First-principles data

Compound, Space group, System, Functional, Result
CoLaSr2O5, "Pna21, no. 33", -, r2SCAN+U, cell volume per atom 15.0 Å3/atom
CuBaTeF, "P4/nmm, no. 129", (110) face, r2SCAN meta-GGA, surface energy 0.47 J m⁻²
InAl(BO3)2, R32, -, r2SCAN meta-GGA, cell volume per atom 9.2 Å3/atom
Mn2Rh3O8H, "P21/m, no. 11", -, r2SCAN meta-GGA, shear modulus G 71 GPa; Young's modulus 191 GPa